DFT results

1. initially bare Ge(100), with buckled dimers (p(2×2)), after adsorbing 3.1 Br per nm², 1.28 nm² cell: r2SCAN+rVV10 (remark: from a provisional projection) pre-modification mean ICOHP of the Ge-Ge back bonds that survive, at surface Ge that becomes bonded to 1 added Br -4.86 eV, final-state average ICOHP of the unbroken back bonds to Ge of surface Ge atoms having 1 added Br neighbours -4.92 eV
2. gas-phase reaction ZnCpMe → ZnMe + Cp: CCSD(T)//PBE0-D3(BJ) (remark: not checked against measurements) bond dissociation enthalpy at 298 K 334.5 kJ/mol
3. porous organosilica glass (SiCOH) with Me/Si = 2/3 (simulation cell: Si27C18O45H54), reaction Si-CH3 + NH3 → Si-NH2 + CH4 of one molecule with one Si-CH3 bond, one bond chosen for a low TS, 1.84 Å long, coordination 3 O + 1 C at the attacked Si and 3 H + 1 Si at the leaving C, angles to the bond at that C 109°, 112°, 112°: r2SCAN on r2SCAN+rVV10 geometries (remark: not checked against measurements; the glass is a bond-switching model) energy of the molecular precursor state relative to the gas-phase molecule plus the empty glass -0.17 eV
4. 5L WSe2 (AbA/BaB/AbA/BaB/AbA stacking), site order: bottom to top, uppercase = anion: DFT-LDA (remark: not checked against measurements) VB edge position relative to E_vac on the upper side -5.071 eV, E_CBM − E_vac (top side) -4.133 eV
5. HBr adsorbed on Mo(110): r2SCAN+rVV10//rev-vdW-DF2 (remark: the same calculation in rev-vdW-DF2 missed its lab check) adsorbate binding energy (negative = attractive) -0.58 eV
6. cubic TiC in #225, randomly distributed substitutional N on C sites, C-site fraction 12%, overall site fraction 5.8/100: GGA-PBEsol r.m.s. atomic displacement √⟨u²⟩ relative to the lattice sites 0.01 Å, largest principal strain against the perfect crystal at equal volume (in any cell, uncertain by up to 2 points) 0.1 %
7. copper (111) surface with adsorbed HCOO, simulation cell of 0.9 nm² in the surface plane: optB88-vdW//rev-vdW-DF2 adlayer formation energy per adsorbate at 1.1 nm⁻², from H2O(g), CH4(g) and H2(g) 1.22 eV, adlayer formation energy per adsorbate at 2.2 nm⁻², from H2O(g), CH4(g) and H2(g) 1.19 eV, adlayer formation energy per adsorbate at 3.3 nm⁻², from H2O(g), CH4(g) and H2(g) 1.18 eV, adlayer formation energy per adsorbate at 4.4 nm⁻², from H2O(g), CH4(g) and H2(g) 1.18 eV, adlayer formation energy per adsorbate at 5.5 nm⁻², from H2O(g), CH4(g) and H2(g) 1.20 eV, adlayer formation energy per adsorbate at 6.7 nm⁻², from H2O(g), CH4(g) and H2(g) 1.22 eV
8. Ga-doped rutile TiO2 with 4 Ga replacing Ti and 2 O vacancies per 8 formula units, lowest-energy configuration found, relaxed to zero stress, space group P1, parent rutile axes with a ≤ b: r2SCAN+rVV10 (remark: not checked against measurements; the rutile cell is probably only metastable) cell parameter a 4.510 Å, cell parameter along the b axis 4.589 Å, c-axis lattice constant 3.008 Å, V/Z 31.12 Å^3, maximum angular distortion of the unit cell from 90° 0.7 degrees
9. gaseous SnH2(NMe2)2⁻, doublet, anion of: bis(dimethylamido)dihydridotin: ωB97X-D3(BJ) (remark: the ion is at best metastable) lowest integrated spin density of one terminal H on the central Sn (Hirshfeld partitioning) 0.01, maximum Hirshfeld atomic spin population among the single-atom H ligands at the Sn centre 0.19, lowest spin population on any dimethylamino ligand from Hirshfeld analysis 0.03, highest Hirshfeld fragment spin population among the dimethylamido ligands 0.25
10. Ta(110) with 4.9 Cl per nm² on its terrace, etch step *TaCl3 + *Cl → TaCl4(g) (the Ta is an adatom, and takes Cl from the terrace), 1.23 nm² cell: transition-state theory on RPBE//r2SCAN+rVV10 (remark: not checked against measurements; a higher saddle may lie on the way; the products lie above the transition state) log10 of the first-order rate constant k (s⁻¹) for crossing the barrier at 25 °C 4.6, log10 of the first-order rate constant k (s⁻¹) for crossing the barrier at 250 °C 8.0, log10 of the first-order rate constant k (s⁻¹) for crossing the barrier at 600 °C 9.8
11. unimolecular decomposition of GaI3(g) to GaI2(g) and I(g): CCSD(T)//ωB97X-D3(BJ) (remark: not checked against measurements) bond dissociation energy at 0 K 2.77 eV
12. tetragonal La2Pd2Pb in #127, crystal structure from r2SCAN: r2SCAN with spin–orbit coupling average carrier speed at the Fermi level 4.75 ×10⁵ m/s
13. tetragonal MoSi2 in #139, vacancy-assisted Ge migration, Si-site substitutional–vacancy pair, vacancy also on the Si site: optB86b-vdW on r2SCAN geometries (remark: not checked against measurements; activation energies built on it missed their lab check) in-plane migration barrier, (001) plane 0.65 eV, upper bound on the migration barrier for three-dimensional diffusion 1.23 eV, E_saddle,max (solute hops) − E_min (solute–vacancy pair) 0.42 eV
14. O vacancy in the vicinity of the a-InGaZnO4/a-SiO2 interface, 6.4 Å into the amorphous InGaZnO4 from interface 1, total charge 0, reaction: the O vacancy + H2 → 2 H on its cations: HSE (remark: one path at one site in one model; the reactants have a lower arrangement; not checked against measurements) ΔE‡ (forward) 0.21 eV, energy of the final state relative to the initial state -1.12 eV
15. Ru(0001)-(1×1)-H with H in all fcc hollows, O atom (bonded to O, and to Ru of the surface) of intact adsorbed O2, areal coverage of 0.99 per square nanometer: r2SCAN on r2SCAN+rVV10 geometries (remark: at best metastable, as a reacted form is lower; a bond of the surface opens) ground-state Bader charge of O -0.38 e, final-state Bader charge of O, including the core-hole charge -0.29 e, ΔN_Bader of the adsorbate (core-hole state minus ground state, overestimates charge transfer) 0.80
16. bilayer van der Waals heterostructure of SnSe2 on GaSe with parallel AbbA CaB stacking, sites labeled bottom to top, uppercase for anions and lowercase for cations, strained to the same lattice parameter: rev-vdW-DF2 with spin-orbit coupling (remark: not checked against measurements) computed energy gap 0.38 eV